Within r2SCAN+rVV10, Pd_3 on bare Ge(100)-p(2×2) with tilted (buckled) dimers (lowest form found, including any reaction with the surface) (remark: an atom lies within the surface; the lowest form lies wholly beneath the top layer; it reacts with the surface, and a lower structure may well be missing) is found to have a shortest intracluster Pd–Pd distance of 2.84 Å, a closest contact with a surface Ge atom of 2.44 Å, a total Bader charge of the cluster of -1.07 e, a μ$_{spin}$(cluster), Hirshfeld of 0.0 Bohr magnetons and an adhesion energy of the cluster to the support, without cluster relaxation energy (positive = attractive) of 10.69 eV.